DFT results

1. calcite LuBO3 [R-3c]: r2SCAN highest phonon frequency 1376 cm-1, highest longitudinal phonon frequency at gamma 1376 cm-1, mean phonon frequency 503 cm-1, Debye temperature of the mean phonon frequency 964 K, widest phonon gap 277 cm-1, zero point energy 93.5 meV/atom
2. monoclinic O₂Zr: r2SCAN highest phonon frequency 805 cm-1, highest longitudinal phonon frequency at gamma 805 cm-1, mean phonon frequency 375 cm-1, Debye temperature of the mean phonon frequency 719 K, widest phonon gap 0 cm-1, zero point energy 69.7 meV/atom; vs experimental value: O2Zr (fluorite, Fm-3m): zone-centre LO phonon 680 cm⁻¹
3. Ca4IrO6 [R-3c]: r2SCAN (remark: may be too low, without LO-TO splitting) highest phonon frequency 645 cm-1
4. magnesium platinum oxide MgPt₃O₆ [#65]: r2SCAN highest phonon frequency 777 cm-1, mean phonon frequency 401 cm-1, Debye temperature of the mean phonon frequency 770 K, widest phonon gap 0 cm-1, zero point energy 74.6 meV/atom, isochoric specific heat at 298 K 0.254 J/(g K)
5. YCuSb2 [P4/nmm]: r2SCAN highest phonon frequency 180 cm-1, mean phonon frequency 116 cm-1, Debye temperature of the mean phonon frequency 223 K, widest phonon gap 0 cm-1, zero point energy 21.6 meV/atom, isochoric specific heat at 298 K 0.245 J/(g K)
6. chromium tin iridium oxide CrSnIrO₆ [#102]: r2SCAN+U (remark: may be too low, without LO-TO splitting) highest phonon frequency 772 cm-1
7. magnesium tantalum vanadium oxide MgTaV₂O₆ [#1]: r2SCAN+U highest phonon frequency 719 cm-1, highest longitudinal phonon frequency at gamma 719 cm-1, mean phonon frequency 375 cm-1, Debye temperature of the mean phonon frequency 719 K, widest phonon gap 15 cm-1, zero point energy 69.7 meV/atom
8. Ca3Cu2Zn2As4 [P-3m1]: r2SCAN (remark: may be too low, without LO-TO splitting) highest phonon frequency 250 cm-1